First-principles data

When the (110) facet of tetragonal Cu2Pt3W (space group P4/mmm, No. 123) (5.9 Å thick) is calculated with LDA, the mean density of states in a window of roughly ±0.2 eV centred on EF is 0.732 states/eV per atom.
We ran r²SCAN on the (001) facet of monoclinic Pd10Mn (space group C2/m, No. 12) (11.8 Å thick) and found that its mean density of states in a window of roughly ±0.2 eV centred on EF is 1.096 states/eV per atom, its degree of spin polarisation around EF is -39.44 % and its maximum spin magnetic moment on a single atom is 4.223 μB.